Computed values

The complex of substitutional W_Mo with off-centre F_Mo in Mo (Im$\bar{3}$m, #229) (cell with 108 lattice sites, actual separation 3.44 Å, nominal site separation 2.73 Å, no bridging host atom, F 5-fold coordinated to Mo) was studied in RPBE on rescaled r²SCAN geometries (remark: the same calculation in r2SCAN missed its lab check on indium's pairs in Cu and Ag; may include binding to the vacancy beside F), where its binding energy E$_{b}$ (positive values indicate an attractive interaction) equals -0.049 eV.